According to HSE06 + SOC, positive charge carriers (holes) in SrGa$_4$O$_7$ (space group Pmn2$_1$, No. 31) has a thermoelectric power at 600 K and a carrier density of 1e+18 cm⁻³ of 786 uV/K, a thermoelectric power at 600 K and a carrier density of 1e+19 cm⁻³ of 588 uV/K, a thermoelectric power at 600 K and a carrier density of 1e+20 cm⁻³ of 389 uV/K and a thermoelectric power at 600 K and a carrier density of 1e+21 cm⁻³ of 188 uV/K. According to HSE06 + SOC, electrons as charge carriers in Mg$_2$Sn$_2$As$_3$P (space group C2, No. 5) has a thermoelectric power at 600 K and a carrier density of 1e+18 cm⁻³ of -313 uV/K, a thermoelectric power at 600 K and a carrier density of 1e+19 cm⁻³ of -140 uV/K and a thermoelectric power at 600 K and a carrier density of 1e+20 cm⁻³ of -81 uV/K. According to HSE06 + SOC, electrons as charge carriers in Ba$_2$SiSe$_4$ (space group P2$_1$/m, No. 11) has a thermoelectric power at 600 K and a carrier density of 1e+18 cm⁻³ of -625 uV/K, a thermoelectric power at 600 K and a carrier density of 1e+19 cm⁻³ of -427 uV/K, a thermoelectric power at 600 K and a carrier density of 1e+20 cm⁻³ of -233 uV/K and a thermoelectric power at 600 K and a carrier density of 1e+21 cm⁻³ of -83 uV/K. According to r²SCAN + SOC, positive charge carriers (holes) in Sr(BrO$_3$)$_2$·H$_2$O (space group C2/c, No. 15) (remark: The holes are so heavy that they may hop rather than move in bands, which the calculation assumes) has a thermoelectric power at 600 K and a carrier density of 1e+18 cm⁻³ of 821 uV/K, a thermoelectric power at 600 K and a carrier density of 1e+19 cm⁻³ of 623 uV/K, a thermoelectric power at 600 K and a carrier density of 1e+20 cm⁻³ of 424 uV/K and a thermoelectric power at 600 K and a carrier density of 1e+21 cm⁻³ of 225 uV/K.